In$_4$SeS$_3$ in Pm, No. 6, applied [001]–[010] shear of +3.6% / MS2 (remark: doubtful: the k-points may have missed a band edge, or a crossing of bands) / electron band mass 0.35 m₀